DFT results

Crystal  Case  Functional  Remark  Result
Si–N bond cleavage by aqueous OH⁻ in the silicon nitride cluster model Si(NH<sub>2</sub>)(OH)<sub>2</sub>-NH<sub>2</sub>  explicit solvation by 3 further H2O, 1 mol dm⁻³ etchant, by an associative mechanism  LC-ωPBE-D3(BJ)/SMD//B3LYP-D4  this method missed its lab check; ωB97M-V's Si-N barriers are far below those from measured etch rates  ΔG‡ at 25 °C (maximum rise in G from the reactants or any prior minimum) 54.3 kJ mol⁻¹; common logarithm of the transition-state theory (TST) rate per bond per second in 1 molar etchant at 25 °C 3.3
a-HfO<sub>2</sub> functionalized with OH at 6.7 groups/nm²  Cl atom (bonded to Mo) of intact adsorbed MoO2Cl2, adsorbed at a surface density of 0.84 × 10¹⁴ per cm²  PBEsol ΔSCF on r²SCAN+rVV10 geometries  not checked against measurements; one small patch, and a learned potential made the glass  Cl 2p3/2 core-level shift (CLS) from the line of Cl bound to Mo in gas-phase MoO<sub>2</sub>Cl<sub>2</sub> -2.98 eV